Simulation summary

LAK on r2SCAN geometries run on amorphous In-Ga mixed oxide with a molar In-to-Ga ratio of 1:5, O atom (bonded to 3 Ga; 2.78 Å from the defect) at an O vacancy with two H 4.2 and 7.2 Å away (charge +2; as one H on metal and a hydroxyl; the missing O was bonded to 3 Ga; the metals nearest to the vacant site are Ga at 1.9 Å, Ga at 2.2 Å, Ga at 2.3 Å, Ga at 3.0 Å and Ga at 3.0 Å) (remark: such values missed their lab check; a learned potential made the glass) finished: ¹⁷O quadrupolar coupling constant C_Q = 6.54 MHz